| compound | symmetry | theory | remark | theoretical E$_{g}$ [eV] |
|---|---|---|---|---|
| Cu$_{2}$La$_{3}$Sn$_{4}$ | C2/m, No. 12 | r2SCAN meta-GGA | - | 0.00 |
| Cs$_{2}$MnS$_{4}$Sn | Fddd, No. 70 | HSE06 hybrid DFT | - | 3.16 |
| MnS$_{5}$Zn$_{4}$ | Cm, No. 8 | r2SCAN meta-GGA | - | 2.58 |
| CuMgRhF6 | P42nm | HSE06 hybrid DFT | - | 1.35 |
| Ba$_{2}$F$_{11}$KV$_{2}$ | C2/m, No. 12 | HSE06 hybrid DFT | - | 3.64 |
| Ga$_{3}$NbTi$_{2}$ | Cmmm, No. 65 | r2SCAN meta-GGA | - | 0.00 |
| CdNa$_{2}$O$_{6}$Si$_{2}$ | Pmn2$_{1}$, No. 31 | HSE06 hybrid DFT | - | 4.80 |
| Ni2CoTe4 | Imma | HSE06 hybrid DFT | - | 0.00 |
| C$_{14}$H$_{13}$IN$_{2}$O$_{3}$ | P-1, No. 2 | HSE06 hybrid DFT | - | 3.10 |
| C$_{8}$H$_{6}$CrO$_{3}$ | P2$_{1}$/c, No. 14 | HSE06 hybrid DFT | - | 4.82 |
| Ra2AgF8 | Immm | HSE06 hybrid DFT | - | 2.79 |
| ordered Cs$_{0.8}$Rb$_{0.2}$Br | Immm, No. 71 | HSE06 hybrid DFT | - | 5.53 |
| Ca$_{2}$Pt$_{2}$Si | C2/c, No. 15 | r2SCAN meta-GGA | - | 0.00 |
| CsO$_{3}$Sb | R-3, No. 148 | HSE06 hybrid DFT | - | 4.39 |
| HfNb$_{3}$Zn$_{8}$ | P3m1, No. 156 | r2SCAN meta-GGA | - | 0.00 |
| GaO$_{6}$Sr$_{2}$W | P2$_{1}$/c, No. 14 | HSE06 hybrid DFT | - | 1.42 |
| KCr3S5 | C2/m | HSE06 hybrid DFT | - | 2.08 |
| Zr2ON2 | P1 | HSE06 hybrid DFT | - | 2.87 |
| CeNa$_{2}$PuTe$_{4}$ | P2/m, No. 10 | r²SCAN+rVV10 | - | 0.23 |
| Br$_{8}$La$_{6}$Te | R-3, No. 148 | HSE06 hybrid DFT | - | 0.00 |
| MnO$_{2}$Rb | P-1, No. 2 | HSE06 hybrid DFT | - | 3.76 |
| Nb3C | Pmmn | r2SCAN meta-GGA | - | 0.00 |
| NiSi$_{2}$Y$_{2}$Zn | Pmm2, No. 25 | HSE06 hybrid DFT | - | 0.00 |
| Ce$_{3}$K$_{4}$S$_{8}$ | R-3m, No. 166 | HSE06 hybrid DFT | - | 2.11 |
| Ag$_{12}$Al$_{3}$Sn | P4/mmm, No. 123 | r2SCAN meta-GGA | - | 0.00 |
| FNPa | R-3m, No. 166 | r2SCAN meta-GGA | - | 0.46 |
| CuSmSn | P6$_{3}$mc, No. 186 | HSE06 hybrid DFT | 4f levels left out | 0.00 |
| CrO$_{4}$W | Pc, No. 7 | HSE06 hybrid DFT | - | 0.70 |
| Cu2ZnSiSeS3 | Cm | HSE06 hybrid DFT | - | 2.28 |
| Sm3Tb(PO4)4 | Cm | HSE06 hybrid DFT | 4f levels left out | 7.63 |
| Ni$_{4}$Y$_{3}$Zn$_{4}$ | Immm, No. 71 | r2SCAN meta-GGA | - | 0.00 |
| AuBa$_{8}$Rh$_{2}$ | C2/m, No. 12 | r²SCAN+rVV10 | - | 0.00 |